DFT-r2SCAN run on amorphous In-Ga-Zn oxide (In:Ga:Zn = 2:1:3), O atom (bonded to 3 In and 1 Zn; 3.95 Å from the defect) at interstitial H (charge +1; as a hydroxyl; nearest metals Zn at 2.6 Å, Ga at 2.8 Å, In at 2.8 Å, In at 2.8 Å and Ga at 2.9 Å) (remark: such values missed their lab check; a learned potential made the glass; includes a lasting rearrangement of the glass) finished: ¹⁷O quadrupolar coupling constant C_Q = 2.96 MHz, quadrupole asymmetry parameter η = 0.59
harmonic transition-state theory on optB88-vdW//rev-vdW-DF2 run on *SiF₂I₂ → *SiF₂I + *I on the Si/Ti-terminated Ti₅Si₃(0001) facet (remark: the same calculation in rev-vdW-DF2 missed its lab check on barriers; the program warned about an electronic state; it probably has a faster way to split) finished: log10 of the reverse rate constant in s⁻¹ at 300 °C, per site at unit coverages = -4.5, log₁₀ of the surface reaction probability per collision from the gas phase at 300 °C = 0.0
HSE06 on r2SCAN geometries run on Sb2Te3, recoiling Sb atom, tetradymite structure, bonded to 6 Te, 140-atom cell at 0 K, at r2SCAN+rVV10's lattice, kicked along [-0.07 1 -0.93 -0.04], 44° from pointing at a bonded neighbour, on a line that passes 2.0 Å from the Sb atom 3.8 Å ahead, one trajectory after a recoil of 9.95 eV (remark: not checked against measurements) finished: total formation energy of the relaxed residual defects = 2.57 eV
ωB97M-V/SMD//B3LYP-D4 run on third transition state in the aqueous cleavage of the Si-Si bond of Si(OH)3-SiH2SiH3 (a cluster model of silicon) by water, 3 further explicit waters, in pure water, associative path; at this point: 2 H transfers finished: IAO charge on the central Si atom = 1.94 e, intrinsic atomic orbital (IAO) charge of the departing silicon = -0.19 e
rev-vdW-DF2 run on (101̄0) surface of β-Si₃N₄ bearing 4.5 NH₂ and 4.5 NH per square nanometer, band of the symmetric N-H stretch of hydrogen-bonded NH2 bonded to Si (4 modes per cell) at the reacting site before the step N-H* + Hf(NMe2)4 → N-Hf(NMe2)3* + HNMe2, 1.3 nm² per periodic cell (remark: not checked against measurements) finished: IIR per cell (E ⊥ surface) = 8.6 km/mol
HSE06 on r2SCAN geometries run on amorphous oxide of Ga and Zn in the atomic ratio 1:1, Zn atom (bonded to 5 O; to 4 O without the defect; 2.44 Å from the defect) at interstitial H (charge +1; as a hydroxyl; nearest metals Ga at 2.4 Å, Zn at 2.4 Å, Ga at 3.0 Å, Zn at 3.1 Å and Zn at 3.5 Å) (remark: such values missed their lab check; a learned potential made the glass) finished: ⁶⁷Zn quadrupole coupling C_Q (eQV_zz/h) = -11.5 MHz
r2SCAN+rVV10 run on hydroxylated monoclinic HfO2(001), with 7.6 bridging OH per nm², reaction O-H* + Zr(NMe2)4 → O-Zr(NMe2)3* + HNMe2 (first ligand exchange), 1.06 nm² cell finished: change in outward dipole moment per cell from the pre-reaction to the post-reaction surface (any gaseous product removed) = 0.26 e Å
DFT-r2SCAN run on titanium monoaluminide (P4/mmm), isolated [100] nanowire with a diameter of 0.56 nm, made, indices of the four-atom cell, 6 atoms per repeat, Al₃Ti₃ (remark: this method missed its lab check on elements' work functions; magnetic here, unlike the bulk, perhaps spuriously) finished: work function = 3.67 eV
ωB97X-D3(BJ) run on ligand-exchange pathway from TiH₃I + AlH₃ to TiH₄ + AlH₂I in the gas phase finished: r(Ti–H) for the bond formed in the first product = 1.69 Å, Mayer bond order of the first product's new titanium–hydrogen bond = 0.97, Hirshfeld atomic charge of titanium in product 1 = 0.57 e, d(Al–I) of the new bond in the second product = 2.45 Å, Mayer bond order of the new Al-I bond in the second product = 1.20, Hirshfeld charge on Al in the second product = 0.46 e
DFT-r2SCAN run on Al-doped ZnSe (F-43m, 6.9×10²⁰ cm⁻³, 3.12% of Zn sites substituted), neutral dopants arranged periodically, cell fixed to the undoped r2SCAN cell (remark: the same calculation in HSE06 missed its lab check) finished: SOC-induced change in the optical effective mass (undoped host, rigid-band approximation, same electron concentration) = 0.0 %
r2SCAN+rVV10 run on one Br atom on free-standing monolayer 1H-MoS₂ with two S vacancies, one in each face and as close as they can be (remark: barely checked against measurements) finished: binding energy at the most stable site (relative to the free atom, positive if bound) = 3.14 eV, energy relative to ½ Br₂, at its deepest site = -1.99 eV, deepest-site energy referenced to an adatom on the defect-free sheet = -2.43 eV
DD-RSH-CAM run on rhombohedral yttrium oxide fluoride, scandium atom occupying an yttrium lattice site (remark: this charge state isn't settled) finished: Sc–O nearest-neighbour bond length for charge -2 = 2.01 Å, Sc off-site displacement, q = -2 = 0.17 Å, Sc–O nearest-neighbour bond length for charge -3 = 2.02 Å, Sc off-site displacement, q = -3 = 0.17 Å, Sc–O nearest-neighbour bond length for charge -4 = 2.02 Å, Sc off-site displacement, q = -4 = 0.15 Å